Calculated properties

## alpha-WSi$_{2}$(0 0 1)
DFT-r2SCAN results
work function: 4.60 eV
measured: WSi2 (I4/mmm): work function = 4.7 eV (approximate mid-value of reported values)

## B2 TiCo in Pm-3m, (110) surface
DFT-r2SCAN results
work function: 4.17 eV

## rhombohedral Fe$_{3}$Co$_{4}$(14$\bar{5}$0) in R$\bar{3}$
DFT-r2SCAN results
work function: 4.89 eV

## hexagonal Cd$_{3}$CoCr$_{8}$S$_{16}$(10$\bar{1}$0) in P6$_{3}$mc
DFT-r2SCAN results
work function: 4.11 eV

## hexagonal Co$_{6}$Si$_{2}$B(10$\bar{1}$0) in P$\bar{6}$2m
DFT-r2SCAN results
work function: 4.78 eV

## InSn2Sb in Pmmn, (101) surface
r²SCAN+rVV10 results
work function: 4.32 eV

## tetragonal Zr$_{3}$Co$_{2}$Pd$_{2}$In$_{2}$Sb(1 1 6) in I$\bar{4}$m2
r²SCAN+rVV10 results
work function: 4.15 eV

## tetragonal Sr$_{2}$Sb(1 0 1) in I4/mmm
r²SCAN+rVV10 results
work function: 2.41 eV

## orthorhombic NbW$_{2}$CoB$_{3}$(1 3 0) in Cmcm
DFT-r2SCAN results
work function: 4.72 eV

## NbV2S in Cmcm, (131) surface
DFT-r2SCAN results
work function: 3.92 eV

## orthorhombic LaThCo$_{4}$B$_{4}$(1 3 1) in Cmmm, without spin polarization
DFT-r2SCAN results
work function: 3.53 eV

## orthorhombic Ti$_{2}$P(2 1 0) in Pnma
DFT-r2SCAN results
work function: 3.95 eV

## orthorhombic Mn$_{2}$FeBe(0 1 0) in Imm2
DFT-r2SCAN results
work function: 4.29 eV

## tetragonal FeRhAl$_{2}$(1 0 1) in P4/mmm
DFT-PBEsol results
work function: 4.31 eV

## hexagonal ScZrS$_{2}$(10$\bar{1}$1) in P6$_{3}$/mmc
r²SCAN+rVV10 results
work function: 3.89 eV

## cubic CoAl$_{2}$(3 3 1) in Fm$\bar{3}$m, without spin polarization
DFT-r2SCAN results
work function: 4.43 eV

## monoclinic Co$_{2}$PdTa$_{4}$Se$_{12}$(4 0 $\bar{1}$) in C2/m, without spin polarization
r²SCAN+rVV10 results
work function: 5.27 eV

## τ-MnAl(1 0 0) in P4/mmm
DFT-r2SCAN results
work function: 4.10 eV

## Co8B in Fm-3m, (111) surface
DFT-r2SCAN results
work function: 5.19 eV

## monoclinic HfTiMnNiSi$_{2}$(1 0 $\bar{1}$) in P2$_{1}$/m
r²SCAN+rVV10 results
work function: 3.93 eV

## monoclinic LiGeTe$_{2}$(0 0 1) in P2/m
r²SCAN+rVV10 results
work function: 4.15 eV

## hexagonal CrS(1 1 0) in P6$_{3}$/mmc
DFT-r2SCAN results
work function: 5.06 eV

## tetragonal YFe$_{2}$Ge$_{2}$(1 0 3) in I4/mmm
DFT-PBEsol results
work function: 4.29 eV

## tetragonal Cu$_{3}$AsTe$_{4}$(1 0 2) in I$\bar{4}$2m
r²SCAN+rVV10 results
work function: 5.14 eV